DFT results

1. Cu2HOI (space group Pnma), at 16 GPa: HSE06 (remark: doubtful: the step to a band edge, which was taken from another method's bands, may not hold here) calculated Eg (direct) 1.719 eV